Compound & Space group & System & Method & Remark & Computed energy band gap [eV] & observed \\
\hline
Cu$_2$Nb$_3$ & I4/mmm & at 4 GPa & AM05 & - & 0.00 & - \\
RhTiAs & F$\bar{4}$3m & +2% uniaxial strain along [111], other dimensions held & B1WC & - & 1.71 & - \\
CdTa$_2$Cl$_6$ & C2/m & on the lattice of V2CdCl6 & DFT (PBEsol) & - & 0.00 & - \\
CsBrF$_6$ & R$\bar{3}$m & - & r2SCAN meta-GGA & - & 4.13 & - \\
ordered Cd$_{0.5}$Hg$_{0.5}$S$_{0.5}$Se$_{0.5}$ & R3m & - & HSE06 hybrid DFT & - & 0.64 & - \\
ZrSHCl & R3m & - & MVS & - & 2.59 & - \\
ordered Si$_{0.875}$Sn$_{0.125}$ & I$\bar{4}$2m & - & r2SCAN0 & - & 1.73 & - \\
Zn2OS & I-42d & -3.6% biaxial strain in the (100) plane & mBJ & - & 2.92 & ZnO0.5S0.5 (alloy): band gap = 2.6 eV (film) \\
Al$_3$OsMn$_2$ & P4/mmm & - & r2SCAN meta-GGA & - & 0.00 & - \\
MgTe2 & Pnnm & - & SCAN0 & - & 2.31 & - \\
eta-Sn$_4$Au & Ccce & +1.6% uniaxial strain along [001] & HSE12+SOC & - & 0.00 & - \\
Al$_2$CaSi$_2$ & P6$_3$/mmc & - & DFT (PBEsol) & - & 0.00 & Al2CaSi2 (Al2CaSi2 type, P-3m1): band gap = 0 eV (a metal, no gap) \\
Ni$_4$PtZr & F$\bar{4}$3m & at 2.5 GPa & HSE12s & - & 0.00 & - \\
Au$_4$Zn$_3$Ca & P4/mmm & - & HISS+SOC & - & 0.00 & - \\
VCu$_3$Se$_3$Te & R3m & on the lattice of Cu3VS3Te & HSE06 hybrid DFT & - & 1.47 & - \\
ordered Ge$_{0.5}$Si$_{0.5}$O$_2$ & Cmmm & - & r2SCAN+rVV10 & - & 3.91 & - \\
AuAg$_2$Li$_3$At$_6$ & P31m & - & HISS+SOC & - & 1.29 & - \\
ScSeF & P4/nmm & - & SCAN+rVV10 & - & 0.87 & - \\
ordered Mg$_{0.75}$Cd$_{0.25}$S$_{0.25}$Se$_{0.25}$Te$_{0.5}$ & Cm & at 1 GPa & HSEsol & - & 2.31 & - \\
ordered Mg$_{0.5}$Cd$_{0.25}$Zn$_{0.25}$Te$_{0.5}$Se$_{0.5}$ & Pmm2 & - & HSE06 hybrid DFT & - & 2.16 & - \\
SnHgAgCuSe$_4$ & I$\bar{4}$ & - & HSE12 & - & 0.67 & - \\
Ni$_2$ScCaAs$_2$ & P$\bar{3}$m1 & on the lattice of CaYNi2As2 & vdW-DF-C09 & - & 0.00 & - \\
Pb$_5$Sb$_2$OTe & P4/mmm & - & r2SCAN meta-GGA & - & 0.00 & - \\
Ra2ZnSeO6 & Fm-3m & on the lattice of Ra2ZnTeO6 & HISS & doubtful & 1.81 & - \\